DFT results

Task: estimate the B2GP-PLYP-D3(BJ)//ωB97X-D3(BJ) result for gaseous FeF(CO)3 (name: tricarbonylfluoroiron) (remark: not checked against measurements; spin-contaminated).
Answer: vertical detachment energy of the anion 2.29 eV

Task: estimate the ωB97M-V/C-PCM//B3LYP-D4 result for the aqueous cleavage of the B-O bond of B(OH)2-OSi(OH)3 (a cluster model of borosilicate glass) by two HF (3 further explicit waters, etchant at 1 mol/L, its parts already together, associative path) (remark: this method missed its lab check).
Answer: Gibbs free energy of association of the separated reactants into the reactant complex at 25 °C 29.5 kJ mol⁻¹, ΔG‡(TS1) vs. separated reactants (B–F formation + H transfer, 25 °C) 50.9 kJ mol⁻¹, free energy of intermediate 1 (adduct) at 25 °C with respect to the separated reactants 14.3 kJ mol⁻¹, ΔG of TS2 vs. separated reactants (H transfer, 25 °C) 28.2 kJ mol⁻¹, G_rel of intermediate 2 (adduct, 25 °C, reference: reactants at infinite separation) 14.6 kJ mol⁻¹ and Gibbs free energy at 25 °C of the 3rd activated complex (B-O bond scission plus 3 hydrogen transfers) minus that of the isolated reactants 42.0 kJ mol⁻¹

Task: estimate the DFT-PBEsol result for the step along [010] on the Al-ended (100) surface of RuAl (Pm-3m) (unreconstructed, one layer high, from the vicinal (201) surface with terraces 6.0 Å wide, lowest-energy edge termination in PBEsol at midway chemical potentials, whose least coordinated atom is Al with 6 neighbours, with 0.5 more Al atoms per period than the crystal and its terraces would have) (remark: such dipoles came out smaller than the few measured ones).
Answer: electric dipole moment of one repeat length of step (positive for work function change ΔΦ < 0) -0.388 D

Q: What does ωB97M-V//ωB97X-D3(BJ) give for gaseous GeCl(CO) (name: carbonylchlorogermanium) (remark: not checked against measurements)?
A: The adiabatic ionisation energy is 7.16 eV.

Task: estimate the r2SCAN+rVV10 result for one CO molecule in SiO2 glass of ordinary density modelled by the bond-switching method (at one cell's bottleneck, in a ring of 7 Si and 7 O atoms, centred 2.18 Å from the nearest atom of the undisturbed glass, closest contact C to O 2.46 Å) (remark: not checked against measurements; the glass is a bond-switching model).
Answer: activation energy of permeability (peak of the lowest-barrier path across the glass, gas-phase reference) 0.92 eV, percolation barrier for diffusion through the glass, measured from the deepest site 1.24 eV and permeation-barrier zero-point correction ΔE_ZPE 0.06 eV

Task: estimate the DFT (r2SCAN) result for silicon-doped tetragonal-phase HfO2 (P42/nmc), doping level 6.25% of cation sites (clamped to the polar phase's (001) plane at +3% biaxial strain, in its own lowest orientation, one quasi-random Hf30Si2O64 cell) (remark: not checked against measurements; the tetragonal cell is distorted, and is tetragonal only on average).
Answer: average high-frequency dielectric constant ε_∞ 4.44

Q: What does RPBE + Boltzmann transport give for beta-ZrSi (remark: the same calculation in r2SCAN missed its lab check)?
A: The phonon-limited electrical resistivity along a at 673 K is 39.0 μΩ-cm, the ρ_ph along the b axis at 673 K is 37.6 μΩ-cm, the ρ_ph along the c axis at 673 K is 29.6 μΩ-cm and the orientationally averaged phonon-limited resistivity at 673 K is 34.9 μΩ-cm.

Q: What does rev-vdW-DF2//r2SCAN+rVV10 give for the reaction [CHO2]* + Hf(NMe2)4 → NMe2* + [CHO2]Hf(NMe2)3* (Hf(NMe2)4 = tetrakis(dimethylamido)hafnium) at a full inhibitor layer of HCOOH (bound by HCOOH → CHO2* + ½ H2; 7.4 per nm²), less one molecule per cell, on clean W(110) (1.48 nm² cell) (remark: not checked against measurements; an unconfirmed saddle)?
A: The apparent activation energy relative to the separated reactants is 1.31 eV and the reaction barrier from the adsorbed state is 2.05 eV.

Q: What does r2SCAN+rVV10 give for the reaction Si-O + H2O → Si-OH + H-O of one molecule with one Si-O bond in amorphous SiOCN with 11 at.% H (Si40O40N18C10H14 model) (at one 1.68 Å bond picked for a low transition state, with the attacked Si bonded to 2 O and 2 C, and the leaving O to 2 Si at an angle of 133° to the bond, at the transition state) (remark: the glass is a bond-switching model; the attacked bond doesn't fully break)?
A: The imaginary frequency (rest of the glass fixed) is 626 cm-1, the Si···O separation of the attacked centre and the leaving atom is 1.91 Å, the distance between the attacked Si and the O of the molecule is 1.82 Å, the distance of the transferred hydrogen atom from the molecule's oxygen atom is 1.32 Å and the interatomic distance between the departing O and the migrating H is 1.11 Å.

Task: estimate the DFT-PBEsol result for an iron-on-titanium substitution (Fe_Ti) in orthorhombic TiSi2 (Fddd) (with a the shortest axis and c the longest) (remark: not checked against measurements; it's magnetic in only some functionals).
Answer: relative formation energy of Fe (most stable site = 0) under extreme Ti-rich conditions, at which a native defect forms at no energy cost 0.75 eV, relative formation energy of Fe (most stable site = 0) under extreme Si-rich conditions, at which a native defect forms at no energy cost 0.00 eV and relative formation energy of Fe (most stable site = 0) at chemical potentials midway between the two limits 0.00 eV

Task: estimate the rev-vdW-DF2 result for C in place of one Ta atom 0.6 Å below the N-terminated ε-TaN(10-11) surface (C relaxes off the site) (remark: this method missed its lab check on pure metals).
Answer: substitution energy E_subst with CH4 gas minus 2 H2 as the C source and solid Ta as the Ta sink 3.73 eV

Q: What does DFT (r2SCAN) give for a free-standing 0.67 nm thick (010) film of NiSi (Pnma) (4 atomic layers, with 3.5 O atoms/nm² adsorbed in an ordered layer on the top face) (remark: this method missed its lab check on elements' work functions)?
A: The work function Φ averaged over both faces is 4.88 eV.